{"formula": "ZB indium arsenide", "case": "Wᵢ center", "xc": "r2SCAN+rVV10 with HSE06 band edges", "remark": "a lower state may be missing; a further charge may be stable; this method missed its lab check", "highest stable charge q [e]": 3, "lowest charge state that is stable [e]": 1}
{"formula": "zinc-blende GeSi", "case": "Re_Ge center", "xc": "r2SCAN with HSE06 band edges", "highest stable charge q [e]": 0.00, "lowest charge state that is stable [e]": -1}